Crystal  Symmetry  Theory  Result
Ca2Al5  C2/m  r²SCAN  field gradient Vzz (Ca) 0.47 ×10²¹ V/m²; field gradient's asymmetry (Ca) 0.03; quadrupole coupling size (Ca) 0.464 MHz; highest NQR line (Ca) 0.099 MHz
RhNiCuF₆  #102  r²SCAN+U  field gradient Vzz (Cu) 6.37 ×10²¹ V/m²; field gradient's asymmetry (Cu) 0.23; quadrupole coupling size (Cu) 33.9 MHz; highest NQR line (Cu) 17.1 MHz; field gradient Vzz (Ni) -2.64 ×10²¹ V/m²; field gradient's asymmetry (Ni) 0.05
Sn₂SbSe₃  #71  r²SCAN+rVV10  field gradient Vzz (Sn) -2.98 ×10²¹ V/m²; field gradient's asymmetry (Sn) 0.70; field gradient Vzz (Sb) -21.0 ×10²¹ V/m²; field gradient's asymmetry (Sb) 0.77; quadrupole coupling size (Sb) 275 MHz; highest NQR line (Sb) 75.7 MHz
Rh₆SrSiSb₃  #187  r²SCAN  field gradient Vzz (Sb) 11.7 ×10²¹ V/m²; field gradient's asymmetry (Sb) 0.68; quadrupole coupling size (Sb) 154 MHz; highest NQR line (Sb) 42.9 MHz
Rb2MoO2S2  C2/c  r²SCAN+rVV10  field gradient Vzz (S) 3.38 ×10²¹ V/m²; field gradient's asymmetry (S) 0.69; quadrupole coupling size (S) 5.67 MHz; highest NQR line (S) 3.05 MHz
Ga₂Ag₂TeSe₃  #5  r²SCAN+rVV10  field gradient Vzz (Ag) 4.25 ×10²¹ V/m²; field gradient's asymmetry (Ag) 0.26; field gradient Vzz (Ga) -0.21 ×10²¹ V/m²; field gradient's asymmetry (Ga) 0.71; quadrupole coupling size (Ga) 0.870 MHz; highest NQR line (Ga) 0.470 MHz
Al₅Rh₆Cr  #71  r²SCAN  field gradient Vzz (Cr) -1.79 ×10²¹ V/m²; field gradient's asymmetry (Cr) 0.29; quadrupole coupling size (Cr) 6.50 MHz; highest NQR line (Cr) 3.30 MHz
SrYIrO6  P-31c  r²SCAN  field gradient Vzz (O) 6.19 ×10²¹ V/m²; field gradient's asymmetry (O) 0.43; quadrupole coupling size (O) 3.83 MHz; highest NQR line (O) 1.11 MHz